α-cristobalite SiO2(101) with 4.9 single silanols per nm², reaction O-H* + SiMe2(NMe2)2 → O-SiMe2(NMe2)* + HNMe2 (first ligand exchange), 1.63 nm² cell | HSE06-D3(BJ)//r²SCAN+rVV10 (remark: not checked against measurements) | ΔE_ads before reaction (negative if bound): -1.00 eV | energy change on going from the separated reactants to the separated products: -1.06 eV | E(separated products, best site found) − E(separated reactants): -1.36 eV
Si(100)-(2×1), with one H on each dimer atom, reaction Si-H* + HfCp(NMe2)3 → Si-Hf(C5H5)(NMe2)2* + HNMe2 (ligand exchange on a hydrogen-ended surface), 1.18 nm² cell | rev-vdW-DF2//r²SCAN+rVV10 (remark: not checked against measurements) | ΔE_ads before reaction (negative if bound): -0.64 eV | energy change on going from the separated reactants to the separated products: -0.12 eV | E(separated products, best site found) − E(separated reactants): -0.18 eV | reaction energy to the adsorbed product state, referenced to the separated reactants, before desorption: -0.44 eV | desorption energy of the gas-phase product: 0.32 eV